{"formula": "ZnBe₄Te₅", "sg": "R3m", "case": "temperature: 300", "xc": "Boltzmann equation in PET-MAD, on a structure that the potential relaxed and DFT didn't", "mean LTC at 300 K (phonon Boltzmann equation, machine-learned force field) [W/m-K]": 24.03, "isotopically pure mean κ_L at 300 K (MLIP, BTE) [W/m-K]": 29.65, "mean ratio of phonon linewidth to phonon frequency at 300 K from the Boltzmann equation with MLIP force constants [%]": 0.50, "ratio of coherences' conductivity κ_C to total lattice thermal conductivity at 300 K (Boltzmann equation, machine-learned force field) [%]": 2.15, "relative weight of the four-phonon channel in the scattering of phonons that carry heat, from MLIP-based Boltzmann transport at 300 K [%]": 11.3, "MLIP-BTE mean free path Λ_50 at 50% thermal conductivity accumulation at 300 K [nm]": 95.2}
{"formula": "GdYCu₂O₄", "sg": "P3̄m1", "case": "temperature: 300", "xc": "Boltzmann equation in PET-OMat, on a structure that the potential relaxed and DFT didn't", "mean LTC at 300 K (phonon Boltzmann equation, machine-learned force field) [W/m-K]": 14.72, "largest principal value of the lattice thermal conductivity tensor at 300 K (machine learning interatomic potential, phonon BTE) [W/m-K]": 17.54, "LTC in the most thermally resistive direction at 300 K from the phonon Boltzmann equation with MLIP force constants [W/m-K]": 13.31, "κ_L anisotropy (max/min) at 300 K from the phonon BTE with an ML potential": 1.32, "isotopically pure mean κ_L at 300 K (MLIP, BTE) [W/m-K]": 14.90, "mean ratio of phonon linewidth to phonon frequency at 300 K from the Boltzmann equation with MLIP force constants [%]": 2.66}
{"formula": "Ba₂LuSbO₆", "sg": "Fm3̄m", "case": "temperature: 300", "xc": "Boltzmann equation in PET-MAD, on a structure that the potential relaxed and DFT didn't", "mean LTC at 300 K (phonon Boltzmann equation, machine-learned force field) [W/m-K]": 5.76, "largest principal value of the lattice thermal conductivity tensor at 300 K (machine learning interatomic potential, phonon BTE) [W/m-K]": 5.76, "LTC in the most thermally resistive direction at 300 K from the phonon Boltzmann equation with MLIP force constants [W/m-K]": 5.76, "κ_L anisotropy (max/min) at 300 K from the phonon BTE with an ML potential": 1.00, "isotopically pure mean κ_L at 300 K (MLIP, BTE) [W/m-K]": 5.78, "mean ratio of phonon linewidth to phonon frequency at 300 K from the Boltzmann equation with MLIP force constants [%]": 2.05}
{"formula": "Ag₂CdSnS₄", "sg": "I4̄", "case": "temperature: 300", "xc": "Boltzmann equation in PET-MAD, on a structure that the potential relaxed and DFT didn't", "mean LTC at 300 K (phonon Boltzmann equation, machine-learned force field) [W/m-K]": 0.53, "largest principal value of the lattice thermal conductivity tensor at 300 K (machine learning interatomic potential, phonon BTE) [W/m-K]": 0.55, "LTC in the most thermally resistive direction at 300 K from the phonon Boltzmann equation with MLIP force constants [W/m-K]": 0.52, "κ_L anisotropy (max/min) at 300 K from the phonon BTE with an ML potential": 1.07, "isotopically pure mean κ_L at 300 K (MLIP, BTE) [W/m-K]": 0.53, "mean ratio of phonon linewidth to phonon frequency at 300 K from the Boltzmann equation with MLIP force constants [%]": 5.77}
{"formula": "Mg₃BeS₄", "sg": "I4̄2m", "case": "temperature: 300", "xc": "Boltzmann equation in PET-MAD, on a structure that the potential relaxed and DFT didn't", "mean LTC at 300 K (phonon Boltzmann equation, machine-learned force field) [W/m-K]": 27.28, "largest principal value of the lattice thermal conductivity tensor at 300 K (machine learning interatomic potential, phonon BTE) [W/m-K]": 27.97, "LTC in the most thermally resistive direction at 300 K from the phonon Boltzmann equation with MLIP force constants [W/m-K]": 25.90, "κ_L anisotropy (max/min) at 300 K from the phonon BTE with an ML potential": 1.08, "isotopically pure mean κ_L at 300 K (MLIP, BTE) [W/m-K]": 28.49, "mean ratio of phonon linewidth to phonon frequency at 300 K from the Boltzmann equation with MLIP force constants [%]": 0.52}
{"formula": "Ca2LuTaO6", "sg": "P21", "case": "temperature: 300", "xc": "Boltzmann equation in PET-MAD, on a structure that the potential relaxed and DFT didn't", "mean LTC at 300 K (phonon Boltzmann equation, machine-learned force field) [W/m-K]": 1.70, "largest principal value of the lattice thermal conductivity tensor at 300 K (machine learning interatomic potential, phonon BTE) [W/m-K]": 1.84, "LTC in the most thermally resistive direction at 300 K from the phonon Boltzmann equation with MLIP force constants [W/m-K]": 1.53, "κ_L anisotropy (max/min) at 300 K from the phonon BTE with an ML potential": 1.20, "isotopically pure mean κ_L at 300 K (MLIP, BTE) [W/m-K]": 1.70, "mean ratio of phonon linewidth to phonon frequency at 300 K from the Boltzmann equation with MLIP force constants [%]": 5.06}
{"formula": "ilmenite-type MgMnO₃", "case": "temperature: 300", "xc": "Boltzmann equation in PET-OMat, on a structure that the potential relaxed and DFT didn't", "remark": "without scattering by spins", "mean LTC at 300 K (phonon Boltzmann equation, machine-learned force field) [W/m-K]": 17.89, "largest principal value of the lattice thermal conductivity tensor at 300 K (machine learning interatomic potential, phonon BTE) [W/m-K]": 19.65, "LTC in the most thermally resistive direction at 300 K from the phonon Boltzmann equation with MLIP force constants [W/m-K]": 14.36, "κ_L anisotropy (max/min) at 300 K from the phonon BTE with an ML potential": 1.37, "isotopically pure mean κ_L at 300 K (MLIP, BTE) [W/m-K]": 18.12, "BTE-calculated a-axis lattice thermal conductivity κ_L at T = 300 K using a machine learning potential (MLP) [W/m-K]": 19.65}
{"formula": "CsRb₂InAs₂", "sg": "Ibam", "case": "temperature: 300", "xc": "Boltzmann equation in PET-MAD, on a structure that the potential relaxed and DFT didn't", "mean LTC at 300 K (phonon Boltzmann equation, machine-learned force field) [W/m-K]": 0.36, "largest principal value of the lattice thermal conductivity tensor at 300 K (machine learning interatomic potential, phonon BTE) [W/m-K]": 0.50, "LTC in the most thermally resistive direction at 300 K from the phonon Boltzmann equation with MLIP force constants [W/m-K]": 0.26, "κ_L anisotropy (max/min) at 300 K from the phonon BTE with an ML potential": 1.89, "isotopically pure mean κ_L at 300 K (MLIP, BTE) [W/m-K]": 0.36, "ratio of coherences' conductivity κ_C to total lattice thermal conductivity at 300 K (Boltzmann equation, machine-learned force field) [%]": 31.00}
{"formula": "CsMgSb", "sg": "P4/nmm", "case": "temperature: 300", "xc": "Boltzmann equation in PET-MAD, on a structure that the potential relaxed and DFT didn't", "mean LTC at 300 K (phonon Boltzmann equation, machine-learned force field) [W/m-K]": 2.20, "largest principal value of the lattice thermal conductivity tensor at 300 K (machine learning interatomic potential, phonon BTE) [W/m-K]": 2.80, "LTC in the most thermally resistive direction at 300 K from the phonon Boltzmann equation with MLIP force constants [W/m-K]": 0.98, "κ_L anisotropy (max/min) at 300 K from the phonon BTE with an ML potential": 2.86, "isotopically pure mean κ_L at 300 K (MLIP, BTE) [W/m-K]": 2.22, "mean ratio of phonon linewidth to phonon frequency at 300 K from the Boltzmann equation with MLIP force constants [%]": 1.72}
{"formula": "Fe₈Os₈Al₂₈Si₃", "sg": "P2", "case": "temperature: 300", "xc": "Boltzmann equation in PET-MAD, on a structure that the potential relaxed and DFT didn't", "mean LTC at 300 K (phonon Boltzmann equation, machine-learned force field) [W/m-K]": 5.15, "largest principal value of the lattice thermal conductivity tensor at 300 K (machine learning interatomic potential, phonon BTE) [W/m-K]": 5.85, "LTC in the most thermally resistive direction at 300 K from the phonon Boltzmann equation with MLIP force constants [W/m-K]": 4.69, "κ_L anisotropy (max/min) at 300 K from the phonon BTE with an ML potential": 1.25, "isotopically pure mean κ_L at 300 K (MLIP, BTE) [W/m-K]": 5.16, "mean ratio of phonon linewidth to phonon frequency at 300 K from the Boltzmann equation with MLIP force constants [%]": 1.20}
{"formula": "Ca₂BiScGe₂O₉", "sg": "P2₁/c", "case": "temperature: 300", "xc": "Boltzmann equation in PET-MAD, on a structure that the potential relaxed and DFT didn't", "mean LTC at 300 K (phonon Boltzmann equation, machine-learned force field) [W/m-K]": 1.21, "largest principal value of the lattice thermal conductivity tensor at 300 K (machine learning interatomic potential, phonon BTE) [W/m-K]": 1.23, "LTC in the most thermally resistive direction at 300 K from the phonon Boltzmann equation with MLIP force constants [W/m-K]": 1.18, "κ_L anisotropy (max/min) at 300 K from the phonon BTE with an ML potential": 1.04, "isotopically pure mean κ_L at 300 K (MLIP, BTE) [W/m-K]": 1.21, "mean ratio of phonon linewidth to phonon frequency at 300 K from the Boltzmann equation with MLIP force constants [%]": 4.49}
{"formula": "PtHfO₄", "sg": "Cmmm", "case": "temperature: 300", "xc": "Boltzmann equation in PET-MAD, on a structure that the potential relaxed and DFT didn't", "mean LTC at 300 K (phonon Boltzmann equation, machine-learned force field) [W/m-K]": 42.37, "largest principal value of the lattice thermal conductivity tensor at 300 K (machine learning interatomic potential, phonon BTE) [W/m-K]": 64.54, "LTC in the most thermally resistive direction at 300 K from the phonon Boltzmann equation with MLIP force constants [W/m-K]": 26.87, "κ_L anisotropy (max/min) at 300 K from the phonon BTE with an ML potential": 2.40, "isotopically pure mean κ_L at 300 K (MLIP, BTE) [W/m-K]": 42.77, "mean ratio of phonon linewidth to phonon frequency at 300 K from the Boltzmann equation with MLIP force constants [%]": 0.79}
{"formula": "CuPd₃O₄", "sg": "Pmna", "case": "temperature: 300", "xc": "Boltzmann equation in PET-MAD, on a structure that the potential relaxed and DFT didn't", "mean LTC at 300 K (phonon Boltzmann equation, machine-learned force field) [W/m-K]": 37.04, "largest principal value of the lattice thermal conductivity tensor at 300 K (machine learning interatomic potential, phonon BTE) [W/m-K]": 41.50, "LTC in the most thermally resistive direction at 300 K from the phonon Boltzmann equation with MLIP force constants [W/m-K]": 31.31, "κ_L anisotropy (max/min) at 300 K from the phonon BTE with an ML potential": 1.33, "isotopically pure mean κ_L at 300 K (MLIP, BTE) [W/m-K]": 39.35, "mean ratio of phonon linewidth to phonon frequency at 300 K from the Boltzmann equation with MLIP force constants [%]": 0.70}
{"formula": "rock-salt lanthanum phosphide", "case": "temperature: 300", "xc": "Boltzmann equation in PET-OMat, on a structure that the potential relaxed and DFT didn't", "mean LTC at 300 K (phonon Boltzmann equation, machine-learned force field) [W/m-K]": 11.08, "largest principal value of the lattice thermal conductivity tensor at 300 K (machine learning interatomic potential, phonon BTE) [W/m-K]": 11.08, "LTC in the most thermally resistive direction at 300 K from the phonon Boltzmann equation with MLIP force constants [W/m-K]": 11.08, "κ_L anisotropy (max/min) at 300 K from the phonon BTE with an ML potential": 1.00, "isotopically pure mean κ_L at 300 K (MLIP, BTE) [W/m-K]": 11.08, "mean ratio of phonon linewidth to phonon frequency at 300 K from the Boltzmann equation with MLIP force constants [%]": 1.40}
{"formula": "Y2ScGa3O9", "sg": "P63cm", "case": "temperature: 300", "xc": "Boltzmann equation in PET-MAD, on a structure that the potential relaxed and DFT didn't", "mean LTC at 300 K (phonon Boltzmann equation, machine-learned force field) [W/m-K]": 10.56, "largest principal value of the lattice thermal conductivity tensor at 300 K (machine learning interatomic potential, phonon BTE) [W/m-K]": 13.85, "LTC in the most thermally resistive direction at 300 K from the phonon Boltzmann equation with MLIP force constants [W/m-K]": 8.91, "κ_L anisotropy (max/min) at 300 K from the phonon BTE with an ML potential": 1.55, "isotopically pure mean κ_L at 300 K (MLIP, BTE) [W/m-K]": 10.82, "mean ratio of phonon linewidth to phonon frequency at 300 K from the Boltzmann equation with MLIP force constants [%]": 2.21}
{"formula": "Ag₂ZnSiO₄", "sg": "P2₁/c", "case": "temperature: 300", "xc": "Boltzmann equation in PET-MAD, on a structure that the potential relaxed and DFT didn't", "mean LTC at 300 K (phonon Boltzmann equation, machine-learned force field) [W/m-K]": 0.81, "largest principal value of the lattice thermal conductivity tensor at 300 K (machine learning interatomic potential, phonon BTE) [W/m-K]": 1.02, "LTC in the most thermally resistive direction at 300 K from the phonon Boltzmann equation with MLIP force constants [W/m-K]": 0.67, "κ_L anisotropy (max/min) at 300 K from the phonon BTE with an ML potential": 1.52, "isotopically pure mean κ_L at 300 K (MLIP, BTE) [W/m-K]": 0.81, "mean ratio of phonon linewidth to phonon frequency at 300 K from the Boltzmann equation with MLIP force constants [%]": 7.19}